Computed values

orthorhombic hafnium(IV) oxide (HfO$_{2}$) [Pca2$_{1}$, no. 29], Zr–Ti defect pair ($\mathrm{Zr_{Hf}}$–$\mathrm{Ti_{Hf}}$), charge -2, spin 1, about C1 symmetry, nucleus: Hf with 7 O at 2.06 to 2.23 Å, 3.38 Å from the atom with the most spin
functional: PBEsol on HSE06 geometries
remark: the electron may be partly the host's own
∫(ρ↑ − ρ↓) dV over the atom's Voronoi cell: 0.021 electrons